formation of the NH₂⁻ fragment ion from gas-phase Mg(NH₂)₂⁻ by neutral loss of Mg(NH₂) / ωB97M-V//ωB97X-D3(BJ) (remark: not checked against measurements) / energy of dissociation at 0 K 3.04 eV
gas-phase dissociation HfCl4(OMe2)⁺ → HfCl4⁺ + Me2O / ωB97M-V//ωB97X-D3(BJ) (remark: not checked against measurements) / energy of dissociation at 0 K 2.37 eV
gas-phase dissociation tBuI⁻ (in loosely held pieces) → CH3CICH3⁻ + CH3, parent molecule: tert-butyl iodide / ωB97M-V//ωB97X-D3(BJ) (remark: not checked against measurements) / energy of dissociation at 0 K 3.76 eV
gas-phase dissociation WCl5(OMe2)⁺ → WCl5⁺ + Me2O / ωB97M-V//ωB97X-D3(BJ) (remark: not checked against measurements; far from the other functionals) / energy of dissociation at 0 K 1.40 eV